PBEsol run on GaZn2Ag8 in C2/m, no. 12 finished: bulk elastic modulus = 114 GPa